Computed values

Compound & Space group & Case & Method & Remark & Result \\
\hline
W-Mo-Pt compound WMoPt$_{4}$ & - & (110) slab, approximately 8 Å thick, with Fe on the outermost Mo sites & r2SCAN & - & spin polarization near E$_{F}$ -7.09 %; maximum atom-resolved spin moment 3.481 Bohr magnetons \\
ScCu$_{2}$O$_{4}$ (scandium copper oxide) & C2/c & magnesium-on-scandium substitution (Mg$_\text{Sc}$), 1/4 substitution & r2SCAN & - & spin polarization near E$_{F}$ 61.85 %; net spin magnetic moment per cell 2.97 Bohr magnetons; maximum atom-resolved spin moment 0.523 Bohr magnetons \\
Co$_{2}$TlSe$_{2}$ (cobalt thallium selenide) & I4/mmm & (101) slab, 3.6 Å slab & HSE06 & doubtful & spin polarization near E$_{F}$ 26.13 %; maximum atom-resolved spin moment 2.120 Bohr magnetons \\
Fe-Rh-Cu compound FeRhCu$_{2}$ & I-4m2 & (100) slab, 3.7 Å slab & r2SCAN & doubtful & spin polarization near E$_{F}$ -32.63 % \\
Gd4PdGa12 & Im-3m & Si substituting for Ga (9-fold site), 1 in 24 & BEEF-vdW & doubtful & spin polarization near E$_{F}$ -41.38 %; net spin magnetic moment per cell 55.14 Bohr magnetons \\
Ca$_{2}$CoPtN (calcium cobalt platinum nitride) & P4/mmm & neutral missing cobalt atom (v$_\text{Co}$), 30-atom simulation cell & r2SCAN & doubtful & spin polarization near E$_{F}$ -53.05 %; net spin magnetic moment per cell 6.995 Bohr magnetons; maximum atom-resolved spin moment 1.825 Bohr magnetons \\
coulsonite (FeV$_{2}$O$_{4}$) & - & - & PBEsol & doubtful: the result may have an error that comes from the set-up or the analysis & spin polarization near E$_{F}$ -83.53 % \\
TaVPd6 & P4/mmm & Zr substituting for Ta, 1 in 4 & PBEsol & doubtful: the average over energy may be far from the value at the Fermi level itself, and can even change the other way & spin polarization near E$_{F}$ 82.42 % \\
Y$_{2}$Co$_{4}$Si$_{3}$P & P4mm & neutral missing silicon atom (v$_\text{Si}$) (site 3 of 3), 40-atom simulation cell & PBEsol & doubtful: the average over energy may be far from the value at the Fermi level itself, and can even change the other way & spin polarization near E$_{F}$ 7.79 % \\
EuCdSn & P63mc & (10-10) surface, 4.2 Å film & HISS & - & spin polarization near E$_{F}$ 54.71 %; maximum atom-resolved spin moment 7.013 Bohr magnetons \\
Mn-Fe-Pd-Ni compound Mn$_{2}$Fe$_{3}$Pd$_{3}$Ni$_{2}$ & P4mm & (110) slab, 5.7 Å slab & HSE06 & not the ground state; doubtful & spin polarization near E$_{F}$ 5.49 % \\
PdNi4Cu3 & P2/c & Pt substituting for Pd, 1 in 4 & WC & doubtful: the average over energy may be far from the value at the Fermi level itself, and can even change the other way & spin polarization near E$_{F}$ -42.08 % \\
Mn$_{2}$ZnC (manganese zinc carbide) & P6$_{3}$/mmc & (10-10) slab, 7.3 Å slab & PBEsol & doubtful & spin polarization near E$_{F}$ -2.92 % \\
Sr$_{2}$NiZn$_{2}$P$_{3}$ (strontium nickel zinc phosphide) & P6$_{3}$/mmc & barium-on-strontium substitution (Ba$_\text{Sr}$), 1/12 substitution & r2SCAN+rVV10 & doubtful & spin polarization near E$_{F}$ -22.37 %; net spin magnetic moment per cell 1.807 Bohr magnetons \\
Sc-Zr-Co compound Sc$_{2}$ZrCo$_{3}$ & P-3m1 & manganese-on-cobalt substitution (Mn$_\text{Co}$) (next to 4 Sc and 4 Zr), 1/18 substitution & PBEsol & - & spin polarization near E$_{F}$ 11.87 %; maximum atom-resolved spin moment 0.510 Bohr magnetons \\
USn3 & Pm-3m & (111) surface, 5.2 Å film & HSE06 & not the ground state & spin polarization near E$_{F}$ 5.66 % \\